Within HSE06, the trigonal Y2ZnGa3(11-20) surface (P3m1, trigonal) (8.7 Å slab) is found to have a calculated energy band gap of 0.00 eV.